rhombohedral Sb10Se3 (space group #166) was studied in r²SCAN+rVV10, where its modulus of rigidity (G) equals 25.0 GPa, its Young's modulus E equals 61.6 GPa, its Poisson coefficient equals 0.23, its mass density equals 6.31 g/cc, its bulk modulus B equals 33.8 GPa and its universal elastic anisotropy index equals 2.8.
MgZn2-type Re2Tm was studied in r2SCAN meta-GGA, where its average Bader volume of Tm equals 14.0 Å³ and its average Bader volume of Re equals 20.1 Å³.
cubic I3La3Pb (space group #214) was studied in r²SCAN+rVV10, where its Pb 6s PDOS at EF (states/eV/Pb atom) equals 0.00, its Pb 6p PDOS at EF (states/eV/Pb atom) equals 0.074, its La 5d PDOS at EF (states/eV/La atom) equals 0.82, its La 4f PDOS at EF (states/eV/La atom) equals 0.13 and its I 5p PDOS at EF (states/eV/I atom) equals 0.035.
Within r2SCAN meta-GGA, Ti2VZnN (space group P4/mmm) is found to have a C_abs/V of a small sphere in water (400–700 nm) of 13 μm²/μm³ and a C_abs/V of a small sphere in water (700–1350 nm) of 3.4 μm²/μm³.